DFT results

4H-SiC (P63mc) with Bi on 1.56% of the C sites (7.6×10²⁰ cm⁻³), periodic array of neutral dopants, site beside 4 Si (hexagonal), at the undoped r2SCAN lattice, site symmetry 3m by r2SCAN (remark: not checked against measurements; another form is close in energy, and other methods may prefer it) => mean radius R_1 of the first coordination shell of Bi 2.351 Å, smallest interatomic separation between Bi and its nearest neighbors (NN) 2.349 Å, max. Bi NN distance 2.355 Å, Bi offset from the regular lattice position 0.01 Å, mean NN distance d_NN of the replaced atom (undoped host) 1.886 Å, average linear lattice strain if the cell were allowed to relax 0.633 %